Formula	Space group	Theory	Remark	Ratio of bulk modulus to shear modulus	Longitudinal acoustic velocity [km s⁻¹]	Speed of sound (transverse waves) [km s⁻¹]	Average sound speed v_avg [km s⁻¹]	Debye temperature TD [K]	κ_min [W/m·K]
NaMn6(P3O10)(P2O7)2	P21/m	r2SCAN+U	-	2.38	6.47	3.35	3.75	490	1.4
Cr2As	P-62m	r²SCAN	metallic, and in good metals electrons carry most of the heat	1.73	4.98	2.84	3.16	379	0.96
CuAl	P6/mmm	r²SCAN	metallic, and in good metals electrons carry most of the heat	1.89	6.25	3.48	3.88	469	1.2
NbRh5	Cmmm	r²SCAN	metallic, and in good metals electrons carry most of the heat	1.83	6.29	3.54	3.93	483	1.3
Fe2P-type Pt2Ge	P-62m	r²SCAN	metallic, and in good metals electrons carry most of the heat	5.78	3.77	1.41	1.60	192	0.59
Y6PtZn5	Cmmm	r²SCAN	metallic, and in good metals electrons carry most of the heat	1.92	4.33	2.40	2.68	283	0.64
Na5Pr4Si4O16F	I-4	r²SCAN	-	2.47	5.76	2.96	3.31	417	1.2
Ti3Co5	Cmmm	r²SCAN	metallic, and in good metals electrons carry most of the heat	2.12	6.23	3.35	3.74	479	1.3
cobalt(II) aluminate	P3m1	r2SCAN+U	-	2.08	8.85	4.79	5.35	752	2.3
NaZnP	P4/nmm	r²SCAN	-	1.64	5.02	2.91	3.23	363	0.86
AgBiMo2O8	I-4	r²SCAN	-	3.03	4.41	2.11	2.37	298	0.85
LiTiO2	Fddd	r2SCAN+U	-	1.50	8.09	4.81	5.33	759	2.3
TiTaC	C2/m	r²SCAN	metallic, and in good metals electrons carry most of the heat	1.70	6.12	3.51	3.90	489	1.3
Ag4Au4Sn	I4/mmm	r²SCAN	metallic, and in good metals electrons carry most of the heat	5.37	3.23	1.25	1.42	161	0.46
TbMn2Ge2	I4/mmm	r²SCAN	metallic, and in good metals electrons carry most of the heat	1.64	4.53	2.63	2.92	331	0.79
ZrCr2CP	Cmcm	r²SCAN	metallic, and in good metals electrons carry most of the heat	1.87	7.20	4.02	4.48	572	1.6
Y4Ni3Pt	Pm	r²SCAN	metallic, and in good metals electrons carry most of the heat	3.81	4.01	1.77	1.99	216	0.56
Ca3MoN3	P63/m	r²SCAN	metallic, and in good metals electrons carry most of the heat	1.85	5.01	2.81	3.13	358	0.87
BaPd3Sn2	P6mm	r²SCAN	metallic, and in good metals electrons carry most of the heat	3.18	3.77	1.78	2.00	211	0.51
La3Gd5O12	I212121	r²SCAN	-	2.58	5.40	2.73	3.06	356	0.93
HoMoO4Br	P-1	r²SCAN	-	2.02	3.96	2.16	2.41	277	0.68
AsP3	Pm	r2SCAN+rVV10	-	1.22	5.09	3.19	3.51	400	0.93
Pd5CuSb	P4/mmm	r²SCAN	metallic, and in good metals electrons carry most of the heat	3.41	4.52	2.08	2.34	275	0.75
Y2Ge	P-62m	r²SCAN	metallic, and in good metals electrons carry most of the heat	1.57	4.86	2.86	3.17	319	0.67
potassium magnesium trichloride	P4/mbm	r²SCAN	-	1.78	5.16	2.93	3.25	335	0.73
C10H9CuN3O6PV	P-1	r2SCAN+rVV10	-	2.10	3.60	1.95	2.17	300	0.90
ScMnGa5	P4/mmm	r²SCAN	metallic, and in good metals electrons carry most of the heat	1.73	4.77	2.72	3.02	352	0.87
SrPd2F8	C2/m	r²SCAN	-	2.65	3.48	1.74	1.95	235	0.63
Hf2Ni12P7	P-6	r²SCAN	metallic, and in good metals electrons carry most of the heat	2.66	6.03	3.02	3.39	445	1.3
Y2Co	C2/m	r²SCAN	metallic, and in good metals electrons carry most of the heat	1.77	4.06	2.30	2.56	261	0.56
Zr6NiSn2H10	P-62c	r²SCAN	metallic, and in good metals electrons carry most of the heat	2.28	5.48	2.88	3.22	431	1.3
K4RuO4	I4/m	r²SCAN	-	2.15	4.14	2.22	2.48	281	0.69